When the reaction Hf(NMe2)4 → HfC8H24N4(H)* (in which the surface's O-H bond parts, with what it took from the surface in brackets; Hf(NMe2)4 = tetrakis(dimethylamido)hafnium) at a full inhibitor layer of 1-octanethiol (bound by OctSH + OH* → C8H17S* + H2O; 4.2 per nm²) on amorphous HfO2 surface bearing 6.7 OH groups per nm² (surface cell area 1.19 nm²) is calculated with optB88-vdW//r2SCAN+rVV10 (remark: not checked against measurements; from a constrained structure, not a true saddle; one patch of a glass that a learned potential made), the ETS relative to the separated reactants is 3.16 eV and the barrier height measured from the adsorbed state is 4.07 eV.
When the reaction [C4H9S]* + Hf(OtBu)4 → OtBu* + [C4H9S]Hf(OtBu)3 (Hf(OtBu)4 = tetrakis(tert-butoxo)hafnium) at a full inhibitor layer of butanethiol (bound by BuSH → C4H9S* + ½ H2; 6.1 per nm²) on bare tungsten(110) (surface cell area 1.48 nm²) is calculated with rev-vdW-DF2//r2SCAN+rVV10 (remark: not checked against measurements; a surface atom is drawn up, over an unknown barrier; an inhibitor lifts off the surface, over an unknown barrier; from a constrained structure, not a true saddle), the ETS relative to the separated reactants is 8.84 eV and the barrier height measured from the adsorbed state is 9.38 eV.